DFT results

According to HSE06, ordered Hg₀.₂₅Zn₀.₇₅Te (space group I4̄2m) (carriers: both) has a smallest HSE06 direct gap between the first and second conduction bands near the band edge of 1.02 eV, a HSE06 minimum same-k energy spacing from the lowest conduction band to the next near the conduction band minimum (up to 5 eV) of 1.02 eV, a hole mass m_h along the lowest-mass direction with the HSE06 hybrid functional of 0.44 m_0, a maximum effective mass of holes over all directions with the HSE06 hybrid functional of 0.45 m_0, a HSE06 hole DOS mass of 0.48 m_0 and an assured valence-band density of states effective mass at the HSE06 level of 0.48 m_0.

At the HSE06 level, orthorhombic lead(II) fluoride (carriers: both) shows a smallest HSE06 direct gap between the first and second conduction bands near the band edge of 0.11 eV, a HSE06 minimum same-k energy spacing from the lowest conduction band to the next near the conduction band minimum (up to 5 eV) of 0.11 eV, a hole mass m_h along the lowest-mass direction with the HSE06 hybrid functional of 1.37 m_0, a maximum effective mass of holes over all directions with the HSE06 hybrid functional of 1.95 m_0, a HSE06 hole DOS mass of 2.57 m_0 and an assured valence-band density of states effective mass at the HSE06 level of 2.57 m_0.